Computed values

tetragonal NaSr2SbO in P4/mmm, tetragonal, (101) slab by r2SCAN+rVV10 → surface energy 0.82 J/m²
rhombohedral Cs2Pd3PtSe6 in R-3m, rhombohedral, start: r²SCAN, carriers: electrons by G₀W₀@r2SCAN → assured electron DOS mass mde from one-shot GW 2.22 m_0, electron Fermi-surface complexity factor from one-shot GW 4.8, assured electron complexity factor (G0W0) 4.8
rhombohedral SnSb2Te in R3m, rhombohedral by r2SCAN+rVV10 → shear modulus 24 GPa, Young's modulus of elasticity 57 GPa
Ga2GeAs2 in R3m, temperature: 300 by Boltzmann equation in r2SCAN → r²SCAN-calculated mean κph at room temperature 37.3 W m⁻¹ K⁻¹, lowest principal lattice thermal conductivity at room temperature from the phonon Boltzmann equation with r2SCAN force constants 32.00 W m⁻¹ K⁻¹, κL anisotropy (max/min) at room temperature from the r²SCAN phonon BTE 1.25, r2SCAN BTE mode-averaged phonon linewidth normalized by frequency at room temperature 0.48 %, coherence fraction κC/(κP + κC) at room temperature from r2SCAN BTE calculations 0.66 %
Ge2As3P in Pmm2 by HSE06 → net magnetization 0.00 μ_B/atom
trigonal In3O in P-3m1, trigonal by r²SCAN → cell volume per atom 21.1 Å³ per atom
trigonal KZnGa3P4 in P3m1, trigonal by r²SCAN → cell volume per atom 21.4 Å³ per atom
orthorhombic Cs2Zn5As4 in Cmcm, orthorhombic by r²SCAN → density 5.82 g/cm³, E_hull (compound itself excluded from the hull) 32 meV/atom
tetragonal rhodium vanadate in P43, tetragonal by HSE06 → calculated bandgap energy 1.94 eV
alpha-TiO in C2/m by r²SCAN → calculated bandgap energy 0.00 eV
rhombohedral Zr5ReOs4 in R-3m, rhombohedral by r²SCAN → minimum over directions of the r2SCAN phonon-limited resistivity ρ at room temperature 3.13 uOhm cm, resistivity anisotropy ρ_max/ρ_min (r2SCAN) 1.12, phonon-limited electrical resistivity at 77 K from the Ziman formula 0.47 uOhm cm, r2SCAN phonon-limited TCR at room temperature 0.366 % per K, Drude relaxation time at room temperature (r2SCAN) 52.6 fs, plasma energy ħω_p (r2SCAN) 5.36 eV
rhombohedral GaAl2Si4As3 in R3m, rhombohedral by r2SCANh → formation energy from the elements -0.32 eV per atom